{"compound": "zinc- and zirconium-codoped wurtzite GaN, with 4.17% and 4.17% of cation sites occupied, respectively", "system": "zero stress, single Ga44Zn2Zr2N48 SQS, lowest-energy unconstrained switching path found, 48 f.u. reversed", "method": "r2SCAN+rVV10", "transition-state volume per cation [Å3]": 23.57, "c/a ratio at the transition state": 1.642, "calculated VBM–CBM gap (at the transition state) [eV]": 2.06}
{"compound": "PdBe5", "space_group": "F-43m", "system": "r2SCAN-optimized geometry", "method": "DFT (r2SCAN)", "mean Fermi velocity vF [×10⁵ m/s]": 5.30}
{"compound": "amorphous SiO2 with a methylated surface, used as a model of SiOCH, having 2.8 Si-CH3 and 1.4 OH per square nanometer", "system": "reaction [C4H12NSi]* + CoCp(CO)2 → [C4H12NSi]Co(C5H5)(CO)* + CO (CoCp(CO)2 = dicarbonyl(cyclopentadienyl)cobalt) at a full inhibitor layer of bis(dimethylamino)dimethylsilane (bound by SiMe2(NMe2)2 + H* → SiC4H12N* + C2H7N; 0.7 per nm²), cell footprint 1.45 nm²", "method": "r2SCAN+rVV10", "remark": "one patch of a glass that a learned potential made; the slab may have a lower form", "Co–N distance of the forming or breaking bond in the activated complex [Å]": 2.13, "Co–C distance of the forming or breaking bond in the activated complex [Å]": 2.30}
{"compound": "gas-phase oxidative addition NbCp(CO)3 + Si2H6 → Nb(SiH3)2Cp(CO)3", "method": "ωB97X-D3(BJ)", "Si–Si distance of the broken bond in the product [Å]": 4.77, "residual Mayer bond order of the cleaved Si-Si bond in the product": 0.00, "r(Nb–Si) for the bond formed in the product [Å]": 2.65, "Nb–Si Mayer bond order in the product (new bond)": 0.76, "Hirshfeld partial charge on Nb in the reaction product [e]": 0.29}
{"compound": "Sr2Bi3", "space_group": "Pnna", "system": "r²SCAN geometry, cell setting with c < b < a", "method": "LAK", "remark": "without dispersion, so weakly bound layers or chains may lie too far apart", "mean Fermi velocity vF [×10⁵ m/s]": 6.89}
{"compound": "the gas-phase dissociative electron attachment e⁻ + AsEt2 → AsEt + C2H5⁻", "method": "ωB97M-V//ωB97X-D3(BJ)", "remark": "not checked against measurements", "thermodynamic energy threshold E_thr at 0 K [eV]": 2.68}
{"compound": "Rh", "space_group": "Fm-3m", "system": "under a constant hydrostatic tension of 2 GPa, in shear on (111) along [11-2], other stresses relaxed, stress and strain counted from the hydrostatic state", "method": "DFT (r2SCAN)", "remark": "not checked against measurements", "theoretical shear strength at the first true-stress peak [GPa]": 12.1, "engineering shear strain γm corresponding to the stress maximum [%]": 14}
{"compound": "atomic F adlayer on Ni/Si-terminated NiSi(111)", "system": "1.16 nm² of surface per periodic cell", "method": "r2SCAN+rVV10//rev-vdW-DF2", "remark": "not checked against measurements; the surface itself rearranges; may be far too high, as forms that rebuild the surface were set aside", "E_form per adsorbate (mean, 13.8 nm⁻², F2(g) reference) [eV]": -3.97}